At the HSE06 hybrid DFT level, zircon-type VScO4 in I41/amd, no. 141 (temperature: 300) shows a κL along c at 300 K (HSE06, phonon BTE) of 3.30 W m-1 K-1.